We ran PBEsol on CsLaSn2O6 (space group P4/mmm) and found that its formation energy is -2.18 eV/atom.
When BaSr3Sc2O6 (space group C2) is calculated with PBEsol, the formation energy is -2.76 eV/atom.
We ran HSE06 on chromium diarsenide (space group C2/m, monoclinic) (remark: doubtful: it includes the strain energy of another functional's geometry) and found that its formation energy is 0.19 eV/atom.
We ran OFR2 on ordered Mg0.5Zn1.5NiSi (space group P3m1, trigonal) (remark: doubtful: it includes the strain energy of another functional's geometry) and found that its formation energy is -0.23 eV/atom.
When Mn2CuNiSe4 (space group P-42m, tetragonal) is calculated with r2SCAN (remark: doubtful), the formation energy is -0.55 eV/atom.
We ran PBEsol on InGa2 (space group I4/mmm) and found that its formation energy is 0.04 eV/atom.
When NiMo5Ir2 (space group P-4m2, tetragonal) is calculated with SevenNet-l3i5 (machine-learned potential), the formation energy is -0.10 eV/atom.
We ran r2SCAN on Fe4Pt3Mn (space group C2/m) and found that its formation energy is -0.25 eV/atom.
We ran revTPSS on Fe3Co2Pt (space group P-3m1, trigonal) (remark: doubtful: it includes the strain energy of another functional's geometry) and found that its formation energy is -0.05 eV/atom.
We ran HSE06 on Mo3Co2Cu3 (space group R32, rhombohedral) (remark: doubtful: a missing or small moment may come from starting with too little spin, or none) and found that its formation energy is 0.68 eV/atom.
We ran TM on Hg2Cd2S3Te (space group Cm) (remark: doubtful: it includes the strain energy of another functional's geometry) and found that its formation energy is -0.28 eV/atom.
When BaPbCl4 (space group P4/mmm, tetragonal) is calculated with r2SCAN, the formation energy is -2.14 eV/atom.
When In3PbBi (space group P2_1/m, monoclinic) is calculated with MACE-MPA-0 (machine-learned potential) (remark: doubtful), the formation energy is 0.01 eV/atom.
We ran HSE06 on Hf2Ni3Si4 (space group P-3m1, trigonal) (remark: doubtful: it includes the strain energy of another functional's geometry) and found that its formation energy is -0.42 eV/atom.
We ran HSE06 on CsMnFeCl6 (space group P312, trigonal) (remark: not the ground state) and found that its formation energy is -1.55 eV/atom.
When HfCo6Ge6 (space group P6/mmm, hexagonal) is calculated with r2SCAN+rVV10 (remark: doubtful: it includes the strain energy of another functional's geometry), the formation energy is -0.20 eV/atom.